Calculated properties

| Compound | System | Method | C-H distance in the transition state (breaking bond) [Å] | Magnitude of the transition state's imaginary frequency (rigid slab) [cm-1] | Net Bader charge on the adsorbate in the transition state [e] | Zero-point correction to the forward barrier [eV] |
|---|---|---|---|---|---|---|
| elementary step CH₃OH* → CH₂OH* + H* over Ru(0001) in the presence of 1.3 adsorbed PhEt molecules per nm² | 1.59 nm² cell, PhEt: ethylbenzene | rev-vdW-DF2 | 1.47 | 955 | -0.18 | -0.17 |
| bond scission of adsorbed CCH₂CH₂C that gives CCH₂CHC* and H* on iridium (211) | - | rev-vdW-DF2 | 1.42 | 641 | -0.51 | -0.14 |
| reaction Mo(N(CH3)2)4* → Mo(CH3NCH2)(N(CH3)2)3* + H* on Mo(110) precovered with 11.4 H per nm² | 1.75 nm² cell | rev-vdW-DF2 | 1.52 | 713 | -0.76 | -0.17 |
| H loss from cyclo[CH₂CHCHCHCH₂CHCHCH]* to the surface, giving cyclo[CCHCH₂CHCHCHCH₂CH]* + H*, on Rh(111) | - | rev-vdW-DF2 | 1.62 | 787 | -0.28 | -0.16 |